Computed values

With DFT (PBEsol), we obtain for Li at the Mg position in MgSc₂Au₄Al [#166] (1 in 4) a substitutional energy of 0.24 eV.
With vdW-DF2, we obtain for Sb substituting for P in BaAu2P4 [Fddd] (1 in 16) (remark: doubtful: it includes the strain energy of another functional's geometry) a substitutional energy of 0.54 eV.
With vdW-DF-cx, we obtain for Cl at the S position in SnSSe [#216] (1 in 16) (remark: doubtful: it includes the strain energy of another functional's geometry) a substitutional energy of -0.93 eV.
With DFT (PBEsol), we obtain for Ge substituting for B (site 1 of 2) in ZnB4O7 [Cmcm] (1 in 16) a substitutional energy of 5.32 eV.
With OFR2, we obtain for Lu at the Mo position (site 1 of 2) in MoN [#194] (1 in 16) (remark: doubtful: it includes the strain energy of another functional's geometry) a substitutional energy of -2.00 eV.
Calculations on Sn at the Ge position in Mg₂GeO₄ [#227] (1 in 8) with MACE-MPA-0+D3(BJ) (machine-learned potential) yield a substitutional energy of 0.57 eV.
With rev-vdW-DF2, we obtain for Ni at the Ga position in beta-GaSe (1 in 16) (remark: doubtful: it includes the strain energy of another functional's geometry) a substitutional energy of 1.67 eV.
Calculations on O substituting for N (site 3 of 4) in Y3Sc3In2N8 [R-3m] (1 in 24) with DFT-LDA (remark: doubtful: it includes the strain energy of another functional's geometry) yield a substitutional energy of -2.97 eV.
Calculations on As at the Te position (site 3 of 7) in Cd₅Hg₂Te₇ [#8] (1 in 21) with DFT (PBEsol) yield a substitutional energy of 1.20 eV.
Calculations on Cd at the Sc position in Y₂ScRh₃ [#123] (1 in 4) with DFT-LDA (remark: doubtful: it includes the strain energy of another functional's geometry) yield a substitutional energy of 1.38 eV.
With BEEF-vdW, we obtain for As at the Si position in CeMo₂CSi₂ [#123] (1 in 8) a substitutional energy of 0.20 eV.
With SCAN+rVV10, we obtain for Zr at the Sc position (next to 5 As and 1 Te) in Sc₄As₃Te [#65] (1 in 16) (remark: doubtful: it includes the strain energy of another functional's geometry) a substitutional energy of 0.77 eV.
Calculations on Lu at the Au position in L10 AuCu [#123] (1 in 16) with SevenNet-0 (machine-learned potential) yield a substitutional energy of -1.31 eV.
With DFT (PBEsol), we obtain for Zn substituting for Ge in V6GeSb [Pm-3] (1 in 4) a substitutional energy of 2.02 eV.
Calculations on Br at the O position in romarchite (SnO) (1 in 16) with OFR2 (remark: doubtful: it includes the strain energy of another functional's geometry) yield a substitutional energy of 3.76 eV.
Calculations on Cu substituting for Rh in MgScRhZn [F-43m] (1 in 8) with OFR2 (remark: doubtful: it includes the strain energy of another functional's geometry) yield a substitutional energy of 0.77 eV.
With PET-OMat-S (machine-learned potential), we obtain for Ge at the Ga position in MgGa₂SnAs₄ [#121] (1 in 8) a substitutional energy of 0.86 eV.
With PET-OMat-S (machine-learned potential), we obtain for Ni substituting for Si (next to 3 Fe) in Zr3FeSi3 [C2/m] (1 in 18) a substitutional energy of 1.83 eV.
With DFT-LDA, we obtain for Na substituting for Ta (site 1 of 2) in SrTa4O11 [P6322] (1 in 8) (remark: doubtful: it includes the strain energy of another functional's geometry) a substitutional energy of 14.45 eV.
With DFT (PBEsol), we obtain for W at the Ba position in rhombohedral double perovskite Ba₂BiTaO₆ (1 in 6) a substitutional energy of 6.88 eV.
Calculations on S at the As position (site 3 of 5) in In₄Al₄As₅Sb₃ [#8] (1 in 10) with DFT (PBEsol) (remark: doubtful: it relaxed to a cell whose proportions differ from the given one's by over 8%) yield a substitutional energy of -0.26 eV.
Calculations on O substituting for N (site 3 of 3) in Sc3In2AlN6 [P-3m1] (1 in 18) with MACE-MPA-0+D3(BJ) (machine-learned potential) yield a substitutional energy of -2.53 eV.
With OFR2, we obtain for Ag at the vanadium position in VO₂(R) (1 in 8) (remark: doubtful: it includes the strain energy of another functional's geometry) a substitutional energy of 6.08 eV.
With rVV10, we obtain for Sc at the Zr position (site 1 of 3) in Zr₅P₂Se₄ [#12] (1 in 15) a substitutional energy of -0.65 eV.
With r2SCAN meta-GGA, we obtain for Sc substituting for Al (site 2 of 2) in Zn3Al2Sn3N8 [P-4] (1 in 4) a substitutional energy of -0.45 eV.
With HSE06+D3(BJ), we obtain for C substituting for Se (3-fold site) in laitakarite (Bi4Se3) [R-3m] (1 in 12) (remark: doubtful: it includes the strain energy of another functional's geometry) a substitutional energy of 4.88 eV.
With r2SCAN meta-GGA, we obtain for Pb at the Pd position (13-fold site) in Pd₆Sn₂Te [#189] (1 in 18) (remark: doubtful) a substitutional energy of 1.74 eV.
Calculations on Co at the Ga position in Ga₂S₃ [#109] (1 in 16) with PET-OMat-S (machine-learned potential) yield a substitutional energy of 2.04 eV.
Calculations on Si at the Ge position (site 2 of 3) in Sn₂Ge₃ [#12] (1 in 18) with DFT (PBEsol) yield a substitutional energy of 0.19 eV.
Calculations on S at the O position (3-fold site) in benitoite-type BaSi₄O₉ (1 in 18) with SevenNet-l3i5 (machine-learned potential) yield a substitutional energy of 3.98 eV.
With r2SCAN meta-GGA, we obtain for Cr at the Mn position (7-fold site) in MnSe [#25] (1 in 12) a substitutional energy of 0.58 eV.
Calculations on Te substituting for Sb (next to 1 Ga and 3 In) in In2Ga4AlSb7 [Imm2] (1 in 14) with DFT-LDA (remark: doubtful: it includes the strain energy of another functional's geometry) yield a substitutional energy of 0.15 eV.